amorphous Ga2O3, Ga atom (bonded to 5 O at 1.88 to 1.98 Å), defect-free, quenched sample 1 by HSE06 on r2SCAN geometries (remark: such values missed their lab check; a learned potential made the glass; the sign means little, as η is near 1) -> ⁷¹Ga quadrupole coupling constant (C_Q) -18.7 MHz